Relaxed structures from a DFT study of interstitial N at the threading mixed (a+c) dislocation in GaN (P63mc)

They can include metastable forms and reference structures, such as a clean host or a free molecule. Learned potentials proposed many of the starting structures, and made any amorphous part.

The defect in the dipole's cell (Ga336N337, charge +1), relaxed in r2SCAN with forces of up to 0.28 eV/Å left:
673
Lattice="19.2073 -19.3712 2.4399 18.9034 19.3712 -3.2153 0 0 10.3674" pbc="T T T"
N 21.724 9.211 -1.768
N 16.995 11.977 -1.824
N 23.355 11.992 -1.783
N 20.197 11.976 -1.734
N 15.582 14.822 -1.733
N 18.787 14.757 -1.621
N 21.954 14.759 -1.616
Ga 28.046 7.45 -1.515
Ga 13.714 10.112 -1.523
Ga 15.31 7.267 -1.366
Ga 26.46 10.163 -1.373
N 20.652 17.536 -1.404
N 17.479 17.569 -1.395
Ga 15.406 12.927 -1.253
Ga 24.919 7.425 -1.205
Ga 16.921 10.098 -1.245
Ga 23.314 10.156 -1.173
Ga 24.955 12.915 -1.178
Ga 26.619 4.722 -1.139
Ga 18.56 7.339 -1.13
Ga 21.766 7.385 -1.082
Ga 20.136 10.124 -1.131
Ga 18.616 12.889 -1.091
Ga 21.801 12.904 -1.07
Ga 20.336 4.609 -0.915
Ga 23.507 4.652 -0.947
Ga 17.247 15.695 -0.949
Ga 20.408 15.672 -0.908
Ga 28.587 2.101 -0.813
Ga 25.435 1.936 -0.719
Ga 19.114 18.455 -0.679
Ga 35.341 0.971 -0.604
Ga 32.208 1.264 -0.601
Ga 19.134 1.821 -0.632
Ga 22.287 1.87 -0.649
Ga 30.305 -0.5 -0.502
Ga 24.174 -0.876 -0.359
Ga 27.269 -0.732 -0.387
N 32.57 4.778 -0.382
N 7.088 4.646 -0.273
Ga 12.851 0.538 -0.125
Ga 34.173 3.784 -0.111
N 10.36 4.579 -0.103
N 8.869 7.404 -0.057
Ga 29.065 -3.295 0.026
Ga 9.888 0.842 0.037
Ga 6.742 0.914 0.05
Ga 3.58 0.921 0.067
N 10.536 10.22 0.111
N 12.125 7.324 0.235
Ga 16.782 -3.802 0.307
Ga 5.452 3.698 0.272
Ga 8.66 3.666 0.339
N 29.553 4.803 0.255
N 13.724 4.405 0.412
N 27.983 7.472 0.425
Ga 7.214 6.472 0.458
N 13.751 10.145 0.453
N 31.772 -4.475 0.589
Ga 11.932 3.572 0.565
N 15.341 7.267 0.608
N 26.413 10.184 0.571
N 12.203 -4.774 0.721
Ga 31.188 4.09 0.705
Ga 10.431 6.412 0.65
N 24.896 7.419 0.741
N 16.936 10.108 0.721
N 15.419 12.955 0.719
Ga 15.396 -6.59 0.825
Ga 31.367 -6.444 0.82
N 26.593 4.694 0.803
N 18.575 7.323 0.833
N 20.13 10.13 0.826
N 23.288 10.166 0.777
N 24.907 12.948 0.771
N 10.647 -7.439 0.879
N 17.132 4.498 0.93
Ga 29.609 6.61 0.874
N 21.766 7.373 0.871
Ga 12.089 9.195 0.889
N 18.603 12.912 0.87
N 21.77 12.928 0.883
N 20.363 4.578 1.044
N 23.52 4.625 1.003
Ga 13.68 6.279 1.032
N 17.219 15.726 1.014
N 20.369 15.706 1.048
N 33.51 -1.671 1.069
N 28.644 2.016 1.136
Ga 28.025 9.275 1.056
Ga 13.776 11.975 1.141
N 7.56 -7.388 1.237
Ga 13.844 -4.065 1.18
N 25.479 1.887 1.24
Ga 15.306 9.142 1.22
Ga 12.279 -6.585 1.329
N 9.233 -4.666 1.267
N 32.253 1.32 1.337
N 16.009 1.636 1.349
N 19.163 1.778 1.327
N 22.322 1.835 1.308
Ga 26.506 6.536 1.306
Ga 24.89 9.249 1.342
N 19.073 18.495 1.274
N 30.288 -0.51 1.416
N 35.373 1.029 1.354
Ga 28.194 3.844 1.392
Ga 16.965 6.386 1.415
Ga 18.534 9.184 1.425
Ga 16.984 11.954 1.396
Ga 10.698 -9.241 1.494
N 6.177 -4.608 1.503
Ga 33.371 -3.515 1.493
Ga 23.377 6.48 1.516
Ga 21.733 9.22 1.464
Ga 20.19 11.966 1.494
Ga 23.36 11.989 1.452
Ga 15.618 14.767 1.523
N 11.206 -1.985 1.563
N 21.063 -0.965 1.641
N 24.211 -0.917 1.594
N 27.325 -0.81 1.558
Ga 15.605 3.506 1.588
Ga 20.2 6.444 1.553
Ga 18.777 14.737 1.611
Ga 21.942 14.744 1.617
N 8.069 -1.848 1.689
N 14.761 -1.365 1.699
N 17.893 -1.059 1.712
Ga 18.811 3.647 1.742
Ga 25.132 3.743 1.668
Ga 9.173 -6.504 1.779
Ga 10.837 -3.823 1.848
N 4.912 -1.83 1.774
Ga 35.174 -0.842 1.787
N 12.833 0.57 1.804
Ga 21.996 3.698 1.759
N 34.147 3.861 1.822
Ga 17.474 17.542 1.834
Ga 20.634 17.515 1.826
N 22.993 -3.71 1.911
N 26.158 -3.664 1.92
N 29.283 -3.462 1.882
Ga 32.102 -0.596 1.901
N 19.854 -3.752 2.002
N 3.607 0.945 2.022
N 6.767 0.943 2.004
N 9.904 0.886 1.988
Ga 23.956 0.958 2.019
Ga 27.138 1.065 1.962
Ga 30.365 1.49 2.012
N 23.077 -14.723 2.131
N 24.808 -6.46 2.142
Ga 7.781 -3.707 2.139
Ga 17.665 0.827 2.097
Ga 20.797 0.91 2.063
Ga 33.859 2.009 2.141
N 19.906 -14.724 2.2
N 21.616 -6.491 2.17
N 16.761 -3.885 2.243
Ga 14.654 0.575 2.247
N 5.478 3.723 2.23
N 21.634 -11.982 2.269
N 24.834 -11.966 2.253
N 23.27 -9.228 2.25
N 26.492 -9.192 2.313
N 28.06 -6.386 2.295
Ga 4.657 -3.69 2.269
Ga 25.846 -1.777 2.321
Ga 29.003 -1.627 2.283
N 8.693 3.703 2.302
N 16.788 -14.661 2.39
N 18.478 -11.973 2.431
N 20.093 -9.251 2.351
N 18.469 -6.543 2.36
Ga 19.54 -1.886 2.423
Ga 22.691 -1.837 2.353
Ga 12.881 -1.404 2.405
Ga 9.715 -1.001 2.389
N 7.238 6.492 2.418
Ga 19.619 -18.451 2.549
Ga 16.385 -2.039 2.525
Ga 3.37 -0.92 2.508
Ga 6.536 -0.928 2.461
N 11.967 3.601 2.525
N 31.066 3.75 2.517
N 16.937 -9.261 2.612
Ga 24.618 -4.584 2.626
N 10.468 6.434 2.617
Ga 21.484 -15.683 2.735
N 15.338 -11.941 2.748
Ga 21.465 -4.626 2.667
Ga 27.876 -4.463 2.685
Ga 11.569 1.701 2.719
Ga 8.394 1.82 2.733
Ga 5.225 1.854 2.723
Ga 18.343 -15.677 2.849
Ga 23.229 -7.374 2.824
N 15.339 -6.562 2.763
N 31.412 -6.344 2.789
Ga 18.375 -4.688 2.844
Ga 2.061 1.85 2.75
N 29.548 6.538 2.812
Ga 20.066 -12.92 2.944
Ga 23.227 -12.906 2.855
Ga 21.696 -10.156 2.932
Ga 24.875 -10.123 2.905
Ga 20.082 -7.415 2.937
Ga 26.435 -7.318 2.874
Ga 7.106 4.616 2.949
Ga 32.674 4.679 2.866
N 12.122 9.199 2.862
Ga 28.085 -10.109 3.039
N 13.789 -9.242 3.005
N 13.725 -3.777 2.997
N 13.738 6.297 3.01
N 27.975 9.242 2.996
Ga 18.552 -10.166 3.113
Ga 10.365 4.531 3.109
N 13.742 12.049 3.106
Ga 16.942 -12.887 3.178
N 12.207 -11.896 3.193
Ga 16.965 -7.444 3.226
Ga 29.671 -7.268 3.157
N 26.452 6.487 3.25
Ga 8.852 7.378 3.159
N 15.321 9.162 3.191
N 12.217 -6.528 3.268
Ga 15.313 -4.725 3.321
N 28.099 3.74 3.333
N 24.86 9.231 3.288
Ga 10.484 10.181 3.323
Ga 15.415 -10.146 3.442
N 10.641 -9.207 3.435
N 33.295 -3.533 3.404
N 16.986 6.374 3.38
Ga 12.083 7.291 3.445
N 18.539 9.188 3.385
N 21.723 9.211 3.417
N 16.979 11.984 3.362
N 23.352 11.992 3.401
N 15.539 3.52 3.525
Ga 29.699 4.746 3.499
N 20.187 6.423 3.509
N 23.344 6.447 3.466
N 20.191 11.978 3.451
N 15.555 14.821 3.473
Ga 13.834 -12.803 3.59
Ga 31.743 -4.623 3.605
N 25.072 3.682 3.614
Ga 13.758 4.412 3.648
N 18.77 14.761 3.571
N 21.948 14.759 3.57
Ga 13.841 -7.448 3.664
N 9.112 -6.462 3.722
N 35.149 -0.812 3.74
N 18.769 3.618 3.699
N 21.948 3.655 3.713
Ga 28.046 7.449 3.669
Ga 13.692 10.136 3.673
N 10.74 -3.737 3.783
N 32.105 -0.594 3.836
Ga 15.305 7.275 3.82
Ga 26.459 10.162 3.811
N 20.651 17.535 3.782
N 17.477 17.567 3.792
Ga 12.269 -10.108 3.863
N 27.091 0.982 3.921
Ga 16.914 10.103 3.94
Ga 15.376 12.924 3.939
Ga 12.353 -4.728 3.967
N 17.618 0.787 4.046
N 20.748 0.86 4.016
N 23.903 0.9 3.975
N 30.301 1.344 3.951
Ga 26.622 4.718 4.045
Ga 24.919 7.424 3.979
Ga 23.313 10.156 4.011
Ga 24.954 12.915 4.006
Ga 10.714 -7.417 4.124
N 7.713 -3.656 4.085
N 33.854 2.082 4.091
Ga 17.087 4.548 4.144
Ga 18.558 7.341 4.055
Ga 21.766 7.384 4.102
Ga 20.133 10.126 4.054
Ga 18.605 12.89 4.095
Ga 21.797 12.904 4.114
N 4.603 -3.649 4.22
N 14.617 0.548 4.18
Ga 23.512 4.647 4.237
N 22.652 -1.89 4.308
N 25.82 -1.84 4.278
N 28.984 -1.769 4.251
Ga 33.519 -1.694 4.305
N 12.827 -1.325 4.34
N 9.655 -0.947 4.348
Ga 20.338 4.609 4.269
Ga 17.22 15.698 4.255
Ga 20.398 15.672 4.28
N 19.494 -1.941 4.377
N 6.477 -0.88 4.417
Ga 28.6 2.089 4.374
N 19.645 -18.421 4.504
Ga 7.588 -7.387 4.478
Ga 9.265 -4.692 4.512
N 16.384 -2.117 4.475
N 3.319 -0.879 4.462
Ga 22.296 1.867 4.535
Ga 25.454 1.918 4.466
Ga 19.111 18.454 4.506
N 21.426 -4.667 4.618
N 24.618 -4.621 4.585
Ga 35.36 0.982 4.584
Ga 32.212 1.256 4.574
Ga 15.986 1.71 4.573
Ga 19.137 1.821 4.552
N 21.502 -15.66 4.688
Ga 6.174 -4.623 4.741
N 27.909 -4.541 4.679
Ga 30.323 -0.519 4.67
N 11.506 1.788 4.677
N 2.013 1.89 4.704
N 5.181 1.895 4.678
N 8.354 1.871 4.69
N 18.35 -15.644 4.798
N 23.238 -12.889 4.809
N 23.213 -7.389 4.779
N 26.444 -7.339 4.838
N 18.303 -4.746 4.788
Ga 11.154 -2.073 4.797
Ga 24.203 -0.883 4.824
Ga 27.346 -0.803 4.786
N 32.575 4.781 4.801
N 20.059 -12.903 4.893
N 21.683 -10.153 4.882
N 24.883 -10.12 4.863
N 20.04 -7.434 4.884
Ga 8.039 -1.882 4.917
Ga 14.733 -1.285 4.938
Ga 17.876 -0.998 4.934
Ga 21.045 -0.926 4.868
N 7.088 4.645 4.911
N 28.111 -10.111 5.004
Ga 4.888 -1.852 5.003
N 16.913 -12.866 5.119
N 18.518 -10.166 5.057
N 29.714 -7.298 5.121
Ga 22.987 -3.675 5.138
Ga 26.184 -3.623 5.129
Ga 12.853 0.538 5.059
Ga 34.175 3.784 5.071
N 10.361 4.579 5.081
N 8.867 7.401 5.127
N 16.898 -7.476 5.168
Ga 19.847 -3.712 5.235
Ga 9.89 0.843 5.221
Ga 6.744 0.914 5.233
Ga 18.111 -17.503 5.264
N 15.197 -4.816 5.257
Ga 29.459 -3.532 5.309
Ga 3.585 0.922 5.252
N 10.525 10.214 5.299
Ga 19.961 -14.755 5.434
Ga 23.113 -14.75 5.36
N 15.358 -10.165 5.383
Ga 21.615 -6.463 5.402
Ga 24.79 -6.431 5.367
N 31.325 -4.431 5.422
N 29.553 4.804 5.437
N 12.125 7.328 5.419
N 13.765 -12.85 5.529
Ga 21.663 -11.991 5.503
Ga 24.841 -11.976 5.478
Ga 23.273 -9.216 5.48
Ga 26.471 -9.19 5.533
Ga 28.013 -6.376 5.5
Ga 16.786 -3.801 5.49
Ga 5.453 3.698 5.456
Ga 8.661 3.666 5.523
Ga 16.863 -14.709 5.631
Ga 20.118 -9.241 5.587
N 13.766 -7.483 5.604
Ga 18.491 -6.513 5.6
N 13.725 4.407 5.596
Ga 7.214 6.471 5.642
N 27.983 7.473 5.608
N 13.725 10.185 5.64
Ga 18.529 -11.989 5.67
Ga 11.933 3.573 5.749
N 12.206 -10.14 5.803
Ga 10.432 6.413 5.834
N 15.335 7.281 5.791
N 26.411 10.185 5.755
Ga 16.984 -9.271 5.854
N 12.203 -4.774 5.904
Ga 31.191 4.099 5.884
N 24.895 7.42 5.924
N 16.927 10.119 5.904
N 15.382 12.962 5.9
Ga 15.403 -11.976 5.99
Ga 15.397 -6.59 6.008
Ga 31.272 -6.366 5.956
N 26.594 4.693 5.986
N 18.572 7.328 6.017
N 20.125 10.133 6.01
N 23.286 10.168 5.961
N 24.904 12.948 5.955
N 10.647 -7.439 6.063
N 17.13 4.502 6.113
Ga 29.609 6.611 6.058
N 21.764 7.375 6.055
Ga 12.085 9.201 6.072
N 18.585 12.914 6.053
N 21.762 12.929 6.067
Ga 13.846 -9.272 6.249
N 20.362 4.58 6.228
N 23.521 4.625 6.187
Ga 13.679 6.284 6.215
Ga 28.024 9.276 6.24
N 17.132 15.719 6.205
N 20.338 15.704 6.233
N 33.513 -1.65 6.25
N 28.653 2.014 6.324
Ga 13.703 12.058 6.298
Ga 12.276 -11.934 6.437
N 7.559 -7.388 6.42
Ga 13.845 -4.065 6.363
N 25.485 1.883 6.422
Ga 15.292 9.164 6.397
Ga 12.279 -6.585 6.513
N 9.233 -4.666 6.451
Ga 33.247 -3.521 6.528
N 35.374 1.024 6.543
N 32.251 1.328 6.515
N 16.009 1.638 6.533
N 19.164 1.779 6.51
N 22.325 1.835 6.491
Ga 26.506 6.536 6.49
Ga 24.888 9.25 6.525
N 19.05 18.489 6.459
N 30.305 -0.53 6.593
Ga 28.195 3.844 6.575
Ga 16.962 6.393 6.597
Ga 18.527 9.191 6.607
Ga 21.73 9.222 6.647
Ga 16.957 11.97 6.578
Ga 23.355 11.991 6.635
Ga 10.697 -9.241 6.678
N 6.175 -4.608 6.688
N 11.206 -1.985 6.747
N 27.342 -0.834 6.732
Ga 20.198 6.446 6.736
Ga 23.377 6.481 6.699
Ga 20.178 11.972 6.677
Ga 15.442 14.791 6.656
N 21.067 -0.964 6.824
N 24.221 -0.919 6.778
Ga 15.604 3.508 6.771
Ga 25.134 3.741 6.849
Ga 18.725 14.74 6.788
Ga 21.923 14.746 6.798
N 8.068 -1.848 6.873
N 14.762 -1.364 6.883
N 17.895 -1.058 6.895
Ga 18.811 3.649 6.924
Ga 21.996 3.699 6.942
Ga 9.172 -6.505 6.963
Ga 10.836 -3.823 7.032
N 4.912 -1.831 6.958
Ga 35.173 -0.848 6.987
N 12.834 0.57 6.987
N 34.147 3.861 7.005
Ga 17.438 17.535 7.014
Ga 20.618 17.514 7.008
N 23.007 -3.708 7.093
N 26.196 -3.663 7.09
Ga 32.114 -0.574 7.092
Ga 27.143 1.057 7.131
N 18.064 -17.457 7.218
N 19.86 -3.75 7.184
N 3.607 0.944 7.206
N 6.768 0.943 7.188
N 9.904 0.886 7.172
Ga 20.798 0.911 7.245
Ga 23.958 0.957 7.202
Ga 30.376 1.517 7.205
N 23.078 -14.723 7.315
N 24.81 -6.46 7.326
Ga 7.78 -3.707 7.324
N 29.431 -3.532 7.278
Ga 17.666 0.828 7.28
Ga 33.861 2.011 7.324
N 19.909 -14.721 7.383
N 24.833 -11.967 7.436
N 23.27 -9.227 7.434
N 21.618 -6.489 7.353
N 16.764 -3.883 7.426
Ga 29 -1.606 7.45
Ga 14.654 0.576 7.431
N 5.479 3.724 7.414
N 21.635 -11.981 7.453
N 20.093 -9.25 7.534
N 26.488 -9.196 7.496
N 18.47 -6.541 7.543
N 28.049 -6.403 7.468
Ga 4.654 -3.69 7.454
Ga 22.694 -1.837 7.535
Ga 25.848 -1.777 7.504
N 8.693 3.703 7.486
N 16.79 -14.661 7.574
N 18.478 -11.972 7.615
Ga 19.542 -1.885 7.606
Ga 12.882 -1.404 7.588
Ga 9.715 -1.001 7.573
Ga 6.535 -0.928 7.646
N 7.24 6.495 7.603
Ga 19.628 -18.447 7.733
Ga 16.386 -2.038 7.708
Ga 3.368 -0.921 7.693
N 11.968 3.601 7.709
N 31.063 3.748 7.695
N 16.938 -9.26 7.795
Ga 21.471 -4.625 7.848
Ga 24.627 -4.583 7.8
N 10.469 6.435 7.8
Ga 21.486 -15.681 7.919
N 15.339 -11.939 7.932
N 15.339 -6.561 7.947
N 31.31 -6.274 7.931
Ga 27.824 -4.505 7.868
Ga 11.569 1.7 7.903
Ga 2.061 1.849 7.935
Ga 8.394 1.82 7.917
Ga 5.225 1.854 7.907
Ga 18.347 -15.673 8.034
Ga 23.227 -12.906 8.039
Ga 23.229 -7.373 8.008
Ga 18.378 -4.687 8.027
N 29.549 6.538 7.996
N 12.125 9.199 8.046
Ga 20.067 -12.919 8.128
Ga 21.696 -10.155 8.115
Ga 24.873 -10.125 8.089
Ga 20.083 -7.413 8.121
Ga 26.43 -7.327 8.062
Ga 7.107 4.618 8.133
Ga 32.674 4.676 8.051
Ga 28.081 -10.113 8.223
N 13.789 -9.242 8.189
Ga 31.078 -4.329 8.206
N 13.726 -3.776 8.18
N 13.739 6.296 8.194
N 27.976 9.243 8.18
Ga 18.552 -10.165 8.296
Ga 29.662 -7.275 8.333
Ga 10.364 4.532 8.293
Ga 8.855 7.383 8.344
N 13.79 12.009 8.277
Ga 16.943 -12.887 8.362
N 12.208 -11.896 8.377
Ga 16.966 -7.443 8.409
N 33.037 -3.572 8.447
N 26.451 6.49 8.433
N 15.336 9.147 8.368
N 12.217 -6.527 8.452
Ga 15.314 -4.723 8.504
N 28.097 3.749 8.513
N 24.861 9.232 8.471
Ga 10.492 10.19 8.51
Ga 15.415 -10.145 8.625
N 10.641 -9.207 8.619
N 16.99 6.37 8.563
N 23.343 6.449 8.649
Ga 12.083 7.29 8.628
N 18.544 9.185 8.568
N 15.538 3.519 8.708
Ga 29.699 4.747 8.683
N 20.188 6.423 8.692
Ga 13.836 -12.8 8.774
Ga 13.841 -7.447 8.848
N 25.066 3.692 8.794
Ga 13.757 4.41 8.83
N 9.11 -6.462 8.906
N 35.096 -0.835 8.935
N 18.768 3.618 8.882
N 21.945 3.657 8.896
Ga 12.269 -10.107 9.047
N 10.739 -3.737 8.967
N 32.079 -0.57 9.024
N 27.062 1.013 9.089
N 30.291 1.363 9.14
Ga 12.353 -4.728 9.15
N 17.615 0.787 9.229
N 20.742 0.861 9.198
N 23.891 0.906 9.157
Ga 10.714 -7.417 9.308
N 7.709 -3.657 9.269
N 33.848 2.087 9.272
Ga 17.087 4.546 9.327
N 4.592 -3.65 9.404
N 28.883 -1.641 9.386
N 14.615 0.549 9.364
N 22.634 -1.89 9.488
N 25.785 -1.831 9.459
Ga 33.429 -1.752 9.468
N 12.825 -1.325 9.523
N 9.653 -0.948 9.532
N 19.486 -1.941 9.56
N 3.308 -0.881 9.646
N 6.473 -0.881 9.601
N 19.645 -18.422 9.689
Ga 7.586 -7.386 9.662
Ga 9.262 -4.691 9.695
N 16.381 -2.117 9.658
N 21.408 -4.671 9.799
N 24.568 -4.628 9.757
N 27.762 -4.552 9.814
Ga 15.984 1.711 9.756
N 21.503 -15.66 9.872
Ga 6.167 -4.622 9.924
N 11.504 1.788 9.861
N 2.006 1.887 9.888
N 5.178 1.894 9.861
N 8.352 1.87 9.873
N 18.35 -15.644 9.983
N 23.239 -12.889 9.993
N 24.885 -10.118 10.047
N 23.21 -7.392 9.963
N 26.451 -7.336 10.027
N 18.296 -4.748 9.971
Ga 11.153 -2.073 9.981
N 20.059 -12.904 10.077
N 21.683 -10.154 10.066
N 20.038 -7.436 10.068
Ga 8.036 -1.882 10.1
Ga 14.731 -1.285 10.121
Ga 17.87 -0.997 10.118
Ga 21.033 -0.924 10.052
N 18.517 -10.167 10.241
N 28.118 -10.101 10.19
N 31.184 -3.688 10.194
Ga 4.881 -1.852 10.187
N 16.912 -12.866 10.303
N 29.745 -7.253 10.321
Ga 22.957 -3.675 10.324
Ga 26.089 -3.617 10.333
Ga 18.111 -17.504 10.45
N 16.896 -7.477 10.352
N 15.194 -4.817 10.44
Ga 19.837 -3.712 10.419
Ga 23.114 -14.749 10.544
Ga 19.961 -14.756 10.619
N 15.358 -10.167 10.566
Ga 21.612 -6.465 10.586
Ga 24.785 -6.432 10.552
N 13.764 -12.853 10.714
Ga 21.663 -11.992 10.686
Ga 24.842 -11.975 10.663
Ga 23.273 -9.218 10.664
Ga 26.473 -9.186 10.719
Ga 28.014 -6.352 10.701
Ga 16.863 -14.709 10.815
Ga 20.117 -9.242 10.771
N 13.765 -7.484 10.787
Ga 18.489 -6.514 10.784
Ga 18.528 -11.99 10.854
N 12.206 -10.14 10.986
Ga 16.984 -9.272 11.037
Ga 15.402 -11.978 11.174
Ga 13.846 -9.272 11.432
Ga 12.276 -11.934 11.62
N 18.052 -17.464 12.402
